DFT results

harmonic transition-state theory on r2SCAN+rVV10//rev-vdW-DF2 gives the dissociation of adsorbed HCOOH into adsorbed HCOO and H on (CH3)3CN-precovered Mo(321) (3.0 (CH3)3CN per nm²) (A = 1.67 nm²) (remark: the same calculation in rev-vdW-DF2 missed its lab check on clean surfaces' barriers; the layer has a lower arrangement that the search missed; counts from the reactant's rearranged layer; the search may have missed a lower arrangement of the layer; any barrier to entering the layer is left out) a log10 of the reactive sticking probability at 300 °C, assuming no blocking by the layer of 0.0.